## monoclinic zirconia, complex of a substitutional nitrogen impurity at the oxygen site and an oxygen vacancy, charge 0, spin 1/2, on the O site with 4 Zr at a mean 2.21 Å and the O site with 3 Zr at a mean 2.09 Å, about C1 symmetry, nucleus: Zr with 5 O at 2.06 to 2.29 Å and 1 N at 2.09 Å, 3.48 Å from the atom with the most spin
HSE06 results
remark: hardly checked against measurements for such a metal; much of the isotropic part may be the PAW potential's error; the isotropic part is numerically unsure by about 3 MHz; the orbital term is left out, and may be large; the isotropic part lacks core polarization
zirconium-91 principal hyperfine coupling (smallest in magnitude): -0.51 MHz
⁹¹Zr principal hyperfine coupling constant of intermediate magnitude: -7.22 MHz
⁹¹Zr principal hyperfine coupling constant of largest magnitude: -30.5 MHz

## ordered Hf₀.₅Zr₀.₅O₂ (Pc, #7), substitutional copper impurity at the hafnium site, polar orthorhombic phase, Hf and Zr in alternate (001) planes, charge 0, spin 3/2, about C1 symmetry, nucleus: Zr with 7 O at 2.03 to 2.29 Å, 3.62 Å from the atom with the most spin
HSE06 results
remark: hardly checked against measurements for such a metal; a lower, rearranged state exists; the isotropic part is numerically unsure by about 3 MHz; the isotropic part lacks core polarization
zirconium-91 principal hyperfine coupling (smallest in magnitude): -2.31 MHz
⁹¹Zr principal hyperfine coupling constant of intermediate magnitude: -2.63 MHz
⁹¹Zr principal hyperfine coupling constant of largest magnitude: -4.98 MHz